{"formula": "cubic Nb-Pd-Cu compound NbPdCu4", "sg": "F-43m", "case": "neutral copper antisite on the palladium site, 24-atom supercell", "xc": "r2SCAN", "mean outward shift of the defect site's first shell of neighbours [Å]": -0.006, "largest shift of a host atom [Å]": 0.029}